{"formula": "ferroelectric orthorhombic hafnium oxide", "case": "H_i–Si_Hf pair, charge 0, spin 1/2, about C1 symmetry, nucleus: O with 1 Si at 1.64 Å and 2 Hf at 2.19 to 2.21 Å, 1.64 Å from the atom with the most spin", "xc": "HSE06", "remark": "this charge is never the stable one; the electron may be partly the host's own", "¹⁷O Fermi contact term [MHz]": -58.3, "uniaxial hyperfine constant b of the oxygen-17 nucleus (A∥ = a + 2b) [MHz]": -12.6, "spin-up minus spin-down electron count in the atom's Voronoi cell [electrons]": 0.073, "s-orbital spin population in the atom's PAW sphere [electrons]": 0.007, "p-projected spin magnetization within the atom's PAW sphere [electrons]": 0.057}
{"formula": "alpha-alumina", "case": "Zn_Al–C_O pair, charge -1, spin 1, about C1 symmetry, nucleus: O with 3 Al at 1.81 to 1.97 Å and 1 Zn at 2.16 Å, 2.64 Å from the atom with the most spin", "xc": "HSE06", "¹⁷O Fermi contact term [MHz]": -20.8, "uniaxial hyperfine constant b of the oxygen-17 nucleus (A∥ = a + 2b) [MHz]": -5.96, "¹⁷O NQCC [MHz]": 2.20, "asymmetry parameter η": 0.63, "spin-up minus spin-down electron count in the atom's Voronoi cell [electrons]": 0.073, "s-orbital spin population in the atom's PAW sphere [electrons]": 0.005}